crystal & space group & theory & mean NN distance [Å] & lattice parameter a [Å] & lattice parameter c [Å] & avg. NN distance at the Co site (14 neighbors) [Å] & measured \\
\hline
tetragonal Co (cobalt) & I4/mmm & PBEsol & 2.406 & 2.845 & 2.640 & 2.565 & Co (bct (tetragonally distorted bcc), I4/mmm): a = 2.87, c = 2.792 Å (pseudomorphic strained film on Fe(001), up to 15 A thick, quantitative LEED) \\